Calculated properties

## SrSc2IrO6 [P1]
r²SCAN results
remark: the magnetic order is undecided
magnetic moment: 0.00 μB/atom

## Cs3NaLiAl3TiF18 [Cm, #8]
r²SCAN results
magnetic moment: 0.00 μB/atom

## ZnSi3P2 [I-4m2, #119]
LAK results
magnetic moment: 0.00 μB/atom

## BaCaPd2O5 [P4/nbm, #125]
r²SCAN results
magnetic moment: 0.00 μB/atom

## Ga2RuO5 [P2/m, #10]
r²SCAN results
magnetic moment: 0.00 μB/atom

## Re2OsC [P6_3mc, #186]
r²SCAN results
magnetic moment: 0.00 μB/atom

## Mn9C2N4 [P4_2/mnm, #136]
r2SCAN+rVV10 results
magnetic moment: 0.00 μB/atom

## Ba3RuO5 [P4/mmm]
r²SCAN results
magnetic moment: 0.00 μB/atom